amorphous SiO₂ after drying, with exposed, strained Si and a free OH coverage of 1.4 per nm², reaction SiCl4 → SiCl3* + Cl*, 1.45 nm² cell, gas at 10 Pa | transition-state theory on HSE06-D3(BJ)//r2SCAN+rVV10 (remark: r2SCAN+rVV10 missed its lab check on sticking probabilities; one patch of a glass that a learned potential made; the slab has a lower form; with estimated vibrations) | log10 of net reaction events per site per second at 150 °C, disregarding competing reactions -4.9 | log10 of net reaction events per site per second at 250 °C, disregarding competing reactions -4.0 | log10 of net reaction events per site per second at 350 °C, disregarding competing reactions -3.3 | log10 of net reaction events per site per second at 450 °C, disregarding competing reactions -2.9